First-principles data

At the r2SCAN meta-GGA level, FrAgSnCl2F4 (C2) shows a G_Hill of 5.65 GPa, an aggregate Young's modulus Y (VRH) of 15.26 GPa, an enthalpy of mixing ΔH_mix from the P312 end members FrAgSnF6 and FrAgSnCl6 of -17.58 meV atom⁻¹, a ν_VRH of 0.350, a longitudinal sound velocity vl (polycrystalline) of 2.393 km/s and a transverse elastic wave velocity in the polycrystal of 1.149 km/s.
According to DFT (PBEsol), BiSb6As (R3m) has a G_Hill of 25.81 GPa, an aggregate Young's modulus Y (VRH) of 65.41 GPa, a highest Γ-point phonon frequency of the simulation cell of 168.1 cm-1, a ν_VRH of 0.267, a longitudinal sound velocity vl (polycrystalline) of 3.384 km/s and a transverse elastic wave velocity in the polycrystal of 1.908 km/s.
At the PET-OMAD-S (machine-learned potential) level, MoRh5Ga4 (P4/mmm) shows a G_Hill of 83.46 GPa, an aggregate Young's modulus Y (VRH) of 220.6 GPa, a C11 of 345.5 GPa, a C12 of 117.0 GPa, a C13 of 176.3 GPa and a C33 of 237.2 GPa.
At the MACE-MPA-0 (machine-learned potential) level, Mn2Fe10CoNi (Amm2) shows a G_Hill of 52.62 GPa, an aggregate Young's modulus Y (VRH) of 138.7 GPa, a highest Γ-point phonon frequency of the simulation cell of 233.4 cm-1, a ν_VRH of 0.318, a longitudinal sound velocity vl (polycrystalline) of 4.908 km/s and a transverse elastic wave velocity in the polycrystal of 2.536 km/s.
At the PET-OMat-S (machine-learned potential) level, Ga4AlP5 (R3m) shows a G_Hill of 49.34 GPa, an aggregate Young's modulus Y (VRH) of 121.8 GPa, a C11 of 150.3 GPa, a C12 of 44.14 GPa, a C13 of 34.61 GPa and a C33 of 160.0 GPa.
At the PET-OMat-S (machine-learned potential) level, NbRhCuIn (F-43m) shows a G_Hill of 34.90 GPa, an aggregate Young's modulus Y (VRH) of 97.73 GPa, a C11 of 178.1 GPa, a C12 of 155.6 GPa, a C44 of 70.98 GPa and a ν_VRH of 0.400.
According to GFN1-xTB (tight binding), Sn5Ge7 (Cm) has a G_Hill of 24.20 GPa, an aggregate Young's modulus Y (VRH) of 64.82 GPa, a ν_VRH of 0.339 and a Vickers hardness HV from an empirical formula of 3.654 GPa.
According to MACE-MPA-0 (machine-learned potential), antiperovskite Sr3SnO (Pm-3m) has a G_Hill of 36.87 GPa, an aggregate Young's modulus Y (VRH) of 87.47 GPa, a ν_VRH of 0.186, a longitudinal sound velocity vl (polycrystalline) of 4.461 km/s, a transverse elastic wave velocity in the polycrystal of 2.771 km/s and a Debye temperature (elastic) of 301.3 K.